Calculated properties

compound  symmetry  system  observed  theory  remark  result
HgKSbS₃  C2/c, #15  -  -  DFT (r2SCAN)  -  theoretical density 4.58 g/cm³; decomposition energy (negative if stable) 4 meV per atom; cohesive energy 2.78 eV atom⁻¹
Al₄AsP₃  P4̄3m, #215  (331)-oriented surface  -  DFT (r2SCAN)  may be polar  E_surf 1.26 J/m^2
triclinic bismuth nickelate  -  (1̄12)-oriented surface  -  r2SCAN+U  -  E_surf 0.94 J/m^2
stannite InZn₂CuSe₄  -  -  -  hybrid DFT (HSE06)  -  lattice contribution to the a-axis thermal conductivity at room temperature (HSE06 + BTE) 7.77 W/m-K; HSE06-BTE κl ∥ b at room temperature 7.77 W/m-K; c-axis κl at room temperature obtained by solving the BTE at the HSE06 level 8.06 W/m-K; cutoff MFP giving half of the total lattice thermal conductivity at room temperature by the BTE with the HSE06 hybrid functional 117.5 nm; Tr(κL)/3 of the isotope-pure crystal at room temperature from the phonon Boltzmann equation with HSE06 7.96 W/m-K; relative weight of four-phonon processes in the scattering of heat-conducting phonons at room temperature with the HSE06 hybrid functional 14.1 %
TcMo₂Se₃I  P1̄, #2  -  -  r2SCAN+rVV10  -  phononic thermal conductivity κph parallel to the crystallographic a axis at room temperature from the BTE at the r2SCAN level 7.31 W/m-K; BTE-calculated b-direction phonon thermal conductivity κph at room temperature in r2SCAN 7.39 W/m-K; phonon thermal conductivity along the c axis at room temperature from r2SCAN Boltzmann transport calculations 6.99 W/m-K; phonon mean-free-path at a normalised accumulated thermal conductivity of 0.5 at room temperature (Peierls–Boltzmann equation, r²SCAN) 126.7 nm; average lattice thermal conductivity κL at room temperature without isotope scattering (Boltzmann transport equation, r2SCAN) 7.31 W/m-K; 4-phonon to total scattering rate ratio for heat-carrying modes (phonon BTE, r2SCAN, 300 K) 1.6 %
α-WB  I41/amd  -  density = 15.74 g/cm³ (δ, tetragonal, theoretical density)  DFT (PBEsol)  -  theoretical density 15.76 g/cm³; decomposition energy (negative if stable) -81 meV per atom; D(EF) 0.30 per eV per atom
indium tellurate  P4₂/mnm, #136  -  -  DFT (r2SCAN)  -  shear modulus G 79 GPa; Young's modulus 208 GPa
tetragonal perovskite VPbO₃  -  -  -  r2SCAN+U  -  Debye-averaged speed of sound 2.60 km/s; maximum sound velocity over all directions 5.54 km/s; minimum sound velocity over all directions 1.63 km/s; acoustic impedance Z (polycrystal) 30.4 MRayl; Cahill minimum thermal conductivity κ_min at room temperature 0.81 W/m-K
Tl₃CdSr₄  I4/mmm, #139  (101)-oriented surface  -  DFT (PBEsol)  -  workfunction 2.82 eV
InZnAsSe  Pmn2₁, #31  -  -  DFT (r2SCAN)  -  enthalpy of formation -0.59 eV atom⁻¹
CuPbF₆  P1̄, #2  -  -  Boltzmann equation in the hybrid HSE06  -  coherence (tunnelling) conductivity normalised to total κL at room temperature (HSE06 + BTE) 11.19 %; mode-averaged phonon linewidth normalized by frequency at room temperature with the HSE06 hybrid functional 5.1 %
In₃Pt₂  P3̄m1, #164  (112̄0)-oriented surface  -  r2SCAN+rVV10  -  workfunction 4.65 eV
stillwellite-type barium borophosphate  -  -  -  r2SCAN+rVV10  -  enthalpy of formation -2.96 eV atom⁻¹
LaAsP4  P21/m  -  -  DFT (r2SCAN)  -  average volume per atom 23.1 A^3/atom
Zr₅Si₃B  P6₃/mcm, #193  (101̄0)-oriented surface  -  DFT (r2SCAN)  -  workfunction 4.44 eV
rock salt zirconium carbide  -  -  -  DFT (r2SCAN)  -  minimum over directions of the phonon-limited resistivity ρ at room temperature (r2SCAN, with SOC correction if any) 18.22 uOhm cm